DFT results

MS0 run on Hg2Ag4SiGeS8 [No. 6] finished: onset of strong absorption (10 per μm) = 2.356 eV, reflectance at 589 nm = 24.23 %, refractive index at 589 nm = 2.907, extinction coefficient at 589 nm = 0.286, refractive index at 193 nm = 2.173, extinction coefficient at 193 nm = 1.415
DD-r2SCANH run on orthorhombic perovskite ZrSrO3 [No. 62] finished: onset of strong absorption (10 per μm) = 6.551 eV, reflectance at 589 nm = 10.27 %, refractive index at 589 nm = 1.943, extinction coefficient at 589 nm = 0.000, refractive index at 193 nm = 2.546, extinction coefficient at 193 nm = 0.089